crystal; system; method; remark; average B bond length [Å]; B effective coordination number; average Ti bond length [Å]; Ti effective coordination number
(B, F) co-doped anatase TiO2 (1 B_Ti + 1 F_O in 8 f.u.); lowest-energy configuration found, zero stress, space group P1; r²SCAN+rVV10; not checked against measurements; 1.379; 3; 1.934; 5.7